Simulation summary

## F1 K1 Nb4 O5 in No. 123, after r2SCAN structural relaxation
r2SCAN with spin–orbit coupling results
Fermi velocity averaged over the Fermi surface: 4.71 ×10⁵ m/s